Calculated properties

| formula | space group | case | functional | result |
|---|---|---|---|---|
| Ca2CuZn2P3(0001) surface | P63/mmc | - | r²SCAN+rVV10 | ionisation energy 3.89 eV |
| Li2MgSi | P-43m | - | r²SCAN+rVV10 | net spin moment 0.00 μB/atom |
| Sr2Hf7O16 | R-3 | face: (1 1 12) | r²SCAN+rVV10 | percentage of total facet area from the {1 1 12} form in the equilibrium morphology 0.00 % |
| Ba4Ta2O9 | P63/m | interstitial Be | DFT-r2SCAN | V(host + one Be atom) − V(host) -36.3 Å^3; Δμ_tot of the cell upon incorporation of a single Be atom 0.00 Bohr magnetons |
| CuTaO3 | R-3c | - | DFT-r2SCAN | electron density-of-states effective mass 1.94 mₑ; m*_DOS,h 11.50 mₑ; minimum CB to CB+1 separation ΔE_min around the CBM 0.94 eV; effective electron mass mn* in the direction of lowest mass 0.46 mₑ; effective electron mass mn* in the direction of largest mass 0.78 mₑ; abs(Ec↑ − Ec↓) 0.00 eV |
| orthorhombic perovskite gadolinium orthogallate | - | - | DFT-HSE06 | calculated E_gap 5.71 eV |
| MnNiAl2(101) surface | I4/mmm | - | DFT-r2SCAN | work function Φ 3.98 eV |
| CuAu-ordered InAlAs2 | P-4m2 | - | DD-RSH-CAM with spin-orbit coupling | calculated Eg^dir − Eg (DD-RSH-CAM) 0.00 eV |